Calculated properties

1. solid In(CH2tBu)(acac)(Me) (CH2tBu has SMILES CC(C)(C)[CH2-]), molecular crystal, space group P21/c, 4 formula units per primitive cell: r2SCAN-D4//rev-vdW-DF2 (remark: the same calculation in rev-vdW-DF2 missed its lab check on differences between like compounds; melting and decomposition are ignored; this method overstates metal-organics' vapor pressures, on average over tenfold) log10 of the vapor pressure in Pa (25 °C) 0.5, log10 of the vapor pressure in Pa (75 °C) 3.0, log10 of the vapor pressure in Pa (125 °C) 4.8, sublimation temperature at a vapor pressure of 1 Torr 329 K
2. solid Ti(C15H28N3)(NMe2)3 (C15H28N3 has SMILES CN(C)C(=NC1CCCCC1)[N-]C1CCCCC1), molecular crystal, space group P21/c, 4 formula units per primitive cell: r2SCAN-D4//rev-vdW-DF2 (remark: the same calculation in rev-vdW-DF2 missed its lab check on differences between like compounds; melting and decomposition are ignored; this method overstates metal-organics' vapor pressures, on average over tenfold) log10 of the vapor pressure in Pa (25 °C) -2.2, log10 of the vapor pressure in Pa (100 °C) 2.1, log10 of the vapor pressure in Pa (150 °C) 4.0, log10 of the vapor pressure in Pa (200 °C) 5.6, sublimation temperature at a vapor pressure of 1 Torr 375 K
3. solid phase of AsI3, molecular crystal, space group R-3, 2 formula units per primitive cell: rev-vdW-DF2 (remark: this method missed its lab check on differences between like compounds; melting and decomposition are ignored; the crystal's bond lengths may be wrong, to judge by measurements; the molecule's bonding changes as it leaves the crystal; the crystal's vibrations may need more k-points; this functional's sublimation energies depend on the pseudopotentials) log10 of the vapor pressure in Pa (25 °C) -5.1, log10 of the vapor pressure in Pa (150 °C) 0.7, log10 of the vapor pressure in Pa (200 °C) 2.1, log10 of the vapor pressure in Pa (250 °C) 3.3, sublimation temperature at a vapor pressure of 1 Torr 473 K
4. solid Co(C5Me5)2, molecular crystal, space group Cmce, 2 formula units per primitive cell: r2SCAN-D4//rev-vdW-DF2 (remark: the same calculation in rev-vdW-DF2 missed its lab check on differences between like compounds; melting and decomposition are ignored; this method overstates metal-organics' vapor pressures, on average over tenfold; the crystal has an imaginary mode; a very soft mode may overstate the entropy and pressure) log10 of the vapor pressure in Pa (25 °C) -1.0, log10 of the vapor pressure in Pa (100 °C) 2.5, log10 of the vapor pressure in Pa (150 °C) 4.1, log10 of the vapor pressure in Pa (200 °C) 5.3, sublimation temperature at a vapor pressure of 1 Torr 364 K
5. solid Sc(iPr-guan)3, molecular crystal, space group P-1, 2 formula units per primitive cell: r2SCAN+rVV10//rev-vdW-DF2 (remark: the same calculation in rev-vdW-DF2 missed its lab check on differences between like compounds; melting and decomposition are ignored) log10 of the vapor pressure in Pa (25 °C) -9.5, log10 of the vapor pressure in Pa (175 °C) -0.4, log10 of the vapor pressure in Pa (225 °C) 1.4, log10 of the vapor pressure in Pa (275 °C) 2.8, sublimation temperature at a vapor pressure of 1 Torr 523 K
6. solid Hf(C8H13O3)4 (C8H13O3 has SMILES CC([O-])=CC(=O)OC(C)(C)C), molecular crystal, space group I41/a, 2 formula units per primitive cell, hypothetical packing copied from the Zr analogue: PBE0-D4//rev-vdW-DF2 (remark: the same calculation in rev-vdW-DF2 missed its lab check on differences between like compounds; melting and decomposition are ignored; this method overstates metal-organics' vapor pressures, on average over tenfold; a very soft mode may overstate the entropy and pressure) log10 of the vapor pressure in Pa (25 °C) -6.4, log10 of the vapor pressure in Pa (200 °C) 4.0, log10 of the vapor pressure in Pa (250 °C) 5.6, log10 of the vapor pressure in Pa (300 °C) 7.0, sublimation temperature at a vapor pressure of 1 Torr 428 K
7. solid Zn(tmeda)(C8H4F3O2S)2 (C8H4F3O2S has SMILES O=C(C=C([O-])C(F)(F)F)c1cccs1), molecular crystal, space group P21/c, 4 formula units per primitive cell: PBE0-D4//rev-vdW-DF2 (remark: the same calculation in rev-vdW-DF2 missed its lab check on differences between like compounds; melting and decomposition are ignored; this method overstates metal-organics' vapor pressures, on average over tenfold; a very soft mode may overstate the entropy and pressure) log10 of the vapor pressure in Pa (25 °C) -4.8, log10 of the vapor pressure in Pa (150 °C) 2.3, log10 of the vapor pressure in Pa (200 °C) 4.0, log10 of the vapor pressure in Pa (250 °C) 5.4, sublimation temperature at a vapor pressure of 1 Torr 420 K
8. solid C8H24O12Si8 (SMILES C[Si]12O[Si]3(C)O[Si]4(C)O[Si](C)(O1)O[Si]1(C)O[Si](C)(O2)O[Si](C)(O3)O[Si](C)(O4)O1), molecular crystal, space group R-3, 1 formula unit per primitive cell: r2SCAN+rVV10//rev-vdW-DF2 (remark: the same calculation in rev-vdW-DF2 missed its lab check on differences between like compounds; melting and decomposition are ignored) log10 of the vapor pressure in Pa (25 °C) -10.7, log10 of the vapor pressure in Pa (250 °C) 0.6, log10 of the vapor pressure in Pa (300 °C) 1.9, log10 of the vapor pressure in Pa (350 °C) 3.0, sublimation temperature at a vapor pressure of 1 Torr 582 K